a Sn₂Zr₉C₆Sb₂(001) slab [P2/m] was studied in DFT (r2SCAN), where its work function Φ equals 5.20 eV.

Within r2SCAN+rVV10, ordered K₀.₅Li₀.₅Sn [P-1] is found to have a total magnetic moment per atom of 0.00 Bohr magnetons per atom.

Within DFT (r2SCAN), Mg₂Cu₂PH₄Cl₇ [Pc] is found to have a compression modulus of 15 GPa.

Within r2SCAN+rVV10, the (0001) surface of NdAuS2 [R-3m] is found to have a surface formation energy of 0.38 J/m2.

laurionite-type BaOHI was studied in hybrid DFT (HSE06), where its theoretical Eg^dir equals 5.27 eV and its bandgap calculated with spin–orbit coupling (SOC) equals 4.95 eV.

Within DFT (r2SCAN), BeGaSiN3 [Pna21] is found to have a self-trapping energy for holes of 0.26 eV and a single-particle level of the hole polaron measured from the VBM of 1.02 eV.

scandium tantalum carbide (Sc₄Ta₂C₅) [C2/m] was studied in DFT (r2SCAN) (remark: the magnetic order is undecided), where its largest site-resolved magnetic moment equals 0.03 Bohr magnetons, its magnetisation μ0M equals 0.06 T and its modulus of the electron spin polarization P(EF) equals 42 %.

Within HSE06+D3, anti-CdCl2-type Cs₂O is found to have a total magnetic moment per atom of 0.00 Bohr magnetons per atom.

Within the study of adsorption in HSE06 (starting from r2SCAN+rVV10's structures), the (102) surface of CdIn2GeP4 [I-42m] (slab: large) is found to have a HSE06 adsorption energy of H of -0.27 eV.

Within DFT (r2SCAN), the (01-12) surface of LaB2C [R-3m] is found to have a surface formation energy of 1.08 J/m2.

Within r2SCAN+rVV10, Tl15Sr16AuBr32Cl16 [Cmm2] is found to have a shear modulus G of 9 GPa and a Young's modulus of 24 GPa.

Within DFT (PBEsol), Ba2Cu2Ga [Immm] is found to have a cell volume per atom of 25.9 Å^3/atom.

Within r2SCAN+rVV10, a HgAgTeI(010) slab [Pmma] is found to have a surface formation energy of 0.29 J/m2.

Within DFT (r2SCAN), intermetallic Ca₂ZnGa [Fm-3m] is found to have a density of 3.68 g/cc, an energy relative to competing phases of 33 meV atom⁻¹, a crystal binding energy relative to isolated atoms of 2.49 eV/atom and a DOS at the Fermi level of 0.48 per eV per atom.

potassium tin oxide (K₂Sn₃O₇) [P-1] was studied in r2SCAN+rVV10, where its shear modulus G equals 28 GPa and its Young's modulus equals 75 GPa.

barium nickel oxide (Ba₄Ni₃O₁₀) [Cmce] was studied in DFT (r2SCAN), where its total magnetic moment per atom equals 0.00 Bohr magnetons per atom.

The (110) surface of Rb12SiTe3F10 [Im-3m] was studied in DD-RSH-CAM, as a correction to r2SCAN, where its ionisation potential of the most stable crystal face calculated with DD-RSH-CAM equals 3.44 eV and its electron affinity (EA) from the DD-RSH-CAM hybrid functional equals -1.20 eV.

Within DFT (r2SCAN), strontium molybdenum oxide (Sr₃MoO₆) [R-3] is found to have a total magnetic moment per atom of 0.00 Bohr magnetons per atom.

Within r2SCAN+U (on a learned potential's structures, which DFT didn't relax again where its forces were small, with any size correction from that potential's own relaxations), NiMgSiO₄ [P4₁22] (remark: here with no correction for the supercell's size) is found to have an activation energy for oxygen migration by the vacancy mechanism along the most favourable path of 1.78 eV.

HgGa4As4S [R3m] was studied in hybrid DFT (HSE06), where its theoretical Eg^dir equals 1.03 eV, its bandgap calculated with spin–orbit coupling (SOC) equals 0.92 eV, its density equals 5.75 g/cc and its energy relative to competing phases equals 5 meV atom⁻¹.

Within hybrid DFT (HSE06), Mg4(CN2)3Cl2 [P-3m1] is found to have a theoretical Eg of 5.38 eV.

LuHfCuAl3 [R3m] was studied in DFT (r2SCAN), where its formation energy from the elements equals -0.47 eV/atom.

Within r2SCANh, titanium iridium oxide (Ti₂IrO₆) [P4₂/mnm] is found to have a cell volume per atom of 10.5 Å^3/atom.

potassium lithium niobium oxide (KLi₅Nb₆O₁₂) [P-3m1] was studied in DFT (r2SCAN), where its elongation of the equilibrium crystal shape equals 1.

Within a search for hops corrected in HSE06 (with a learned potential, which alone relaxed some or all structures), pyrochlore Y2Ge2O7 [Fd-3m] is found to have an Em (Cu_i, lowest-barrier path, HSE06) of 1.96 eV.

Within DFT (r2SCAN), Dy₉Pr₆H₄O₁₅F₁₁ [Cm] (remark: 4f levels left out) is found to have a theoretical Eg of 4.13 eV.

Within DFT (r2SCAN), niobium tungsten silicide (Nb₄WSi₃) [I4/mcm] is found to have a density of 8.50 g/cc, an energy relative to competing phases of -7 meV atom⁻¹, a crystal binding energy relative to isolated atoms of 6.60 eV/atom and a DOS at the Fermi level of 0.64 per eV per atom.

Co3Si4O10Cl2 [C2/m] was studied in r2SCAN+U+rVV10, where its formation energy from the elements equals -2.38 eV/atom.

Within G0W0 with spin-orbit coupling, ordered BeGeAs₀.₅P₁.₅ [Pc] is found to have a theoretical Eg of 1.55 eV.

Within DFT (r2SCAN), Ta3Ru8Al5 [P4/mmm] is found to have a density of 10.85 g/cc, an energy relative to competing phases of 11 meV atom⁻¹, a crystal binding energy relative to isolated atoms of 6.57 eV/atom and a DOS at the Fermi level of 0.45 per eV per atom.

titanium tantalum tin carbide (Ti₃TaSn₂C₃) [P2₁/m] was studied in DFT (r2SCAN), where its cell volume per atom equals 14.1 Å^3/atom.

an intermetallic MnCo₂Ni₂Al₅(11-20) slab [R-3m] was studied in DFT (r2SCAN), where its work function Φ equals 4.71 eV.